{"compound": "Cs₂WBr₄F₂", "space_group": "C2/m", "method": "r2SCAN+U+rVV10", "effective electron mass in the a direction [m0]": 12, "conduction-band effective mass along b [m0]": 30}
{"compound": "LaOS", "space_group": "Cmce", "method": "r2SCAN meta-GGA", "me*[001] [m0]": 0.49, "conduction-band effective mass along b [m0]": 0.51, "effective electron mass in the a direction [m0]": 7.8}
{"compound": "GaSiO3", "space_group": "P-31m", "method": "r2SCAN meta-GGA", "electron effective mass in the ab plane [m0]": 0.50, "me*[001] [m0]": 0.33}
{"compound": "Cs₆H₅F", "space_group": "C2/m", "method": "r2SCAN+rVV10", "conduction-band effective mass at 17° from the normal to the (001) plane [m0]": 0.55, "electron effective mass perpendicular to that direction [m0]": 0.58}
{"compound": "Ti₂Sn(PO₄)₃", "space_group": "R3̄c", "method": "r2SCAN+U", "electron effective mass in the ab plane [m0]": 17, "me*[001] [m0]": 4.6}
{"compound": "Tl₆SBr₄", "space_group": "P4/mnc", "method": "r2SCAN+rVV10", "electron effective mass in the ab plane [m0]": 0.42, "me*[001] [m0]": 0.28}
{"compound": "Sr3Nb2VO9", "space_group": "P-3m1", "method": "r2SCAN+U", "electron effective mass in the ab plane [m0]": 0.70, "me*[001] [m0]": 0.72}
{"compound": "MgFeTi(PO4)3", "space_group": "R3c", "method": "r2SCAN+U", "me*[001] [m0]": 37}
{"compound": "Fr₂SiS₄", "space_group": "C2/m", "method": "r2SCAN+rVV10", "conduction-band effective mass along b [m0]": 1.5, "CB effective mass me* at 8° from the a* direction [m0]": 1.8, "electron m* at 8° relative to the c axis [m0]": 6.5}
{"compound": "kappa-Al₂O₃", "method": "r2SCAN meta-GGA", "effective electron mass in the a direction [m0]": 0.39, "conduction-band effective mass along b [m0]": 0.40, "me*[001] [m0]": 0.41}
{"compound": "TlLaCu2F8", "space_group": "I422", "method": "r2SCAN meta-GGA", "electron effective mass in the ab plane [m0]": 14, "me*[001] [m0]": 5.6}
{"compound": "Rb₂CdPH", "space_group": "P2₁/m", "method": "r2SCAN+rVV10", "conduction-band effective mass along b [m0]": 0.32, "effective mass mn* for electrons 5° away from the a axis [m0]": 0.46, "conduction-band effective mass at 5° from the normal to the (001) plane [m0]": 0.49}
{"compound": "CoRe2O8·4H2O", "space_group": "P-1", "method": "r2SCAN+U+rVV10", "electron m* at 10° relative to [11̄1̄] [m0]": 2.7, "electron m* at 7° relative to [111̄] [m0]": 9.3, "electron m* at 11° relative to [11̄1] [m0]": 30}
{"compound": "La₅Si₃O₁₃", "space_group": "P6₃/m", "method": "r2SCAN meta-GGA", "electron effective mass in the ab plane [m0]": 4.0, "me*[001] [m0]": 1.8}
{"compound": "KBiMnBr₆", "space_group": "P3̄1c", "method": "r2SCAN+U+rVV10", "electron effective mass in the ab plane [m0]": 1.6, "me*[001] [m0]": 7.7}
{"compound": "TlPbBr₂Cl", "space_group": "Cmcm", "method": "r2SCAN+rVV10", "effective electron mass in the a direction [m0]": 0.25, "conduction-band effective mass along b [m0]": 0.47, "me*[001] [m0]": 2.3}